[Ba(C2H3O2)(H2O)7]⁺(aq), distorted dodecahedral, singlet, ligand bound by 1 carboxyl O; ligand, in any protonation state: acetate
functional: ωB97M-V/SMD//B3LYP-D4 with no outer waters
Wiberg bond order from Ba to the ligand's carboxyl O: 0.05
highest Wiberg bond order from Ba to water: 0.04

aqueous [Ba(C2H4NO2)(H2O)8]⁺, distorted tricapped trigonal prismatic, singlet, ligand bound by 1 carboxyl O; ligand, in any protonation state: glycinate
functional: ωB97M-V/SMD//B3LYP-D4 with no outer waters
Wiberg bond order from Ba to the ligand's carboxyl O: 0.04
lowest Wiberg bond order from Ba to water: 0.03
highest Wiberg bond order from Ba to water: 0.04